| compound | symmetry | theory | remark | ΔE relative to P-4m2 [meV/atom] |
|---|---|---|---|---|
| M'-LuTaO4 | - | SevenNet-0 (machine-learned potential) | doubtful: it relaxed to a cell whose proportions differ from the given one's by over 8% | -193.5 |
| M'-YTaO4 | #13 | vdW-DF | - | -256.0 |
| BiNbO4 | #52 | MACE-MPA-0+D3(BJ) (machine-learned potential) | - | -191.8 |
| HfTiO4 | Cmmm | SevenNet-0 (machine-learned potential) | - | -83.36 |